PbAl2O4 (lead aluminate) (Ama2, orthorhombic) by r²SCAN -> formation energy -2.7 eV/atom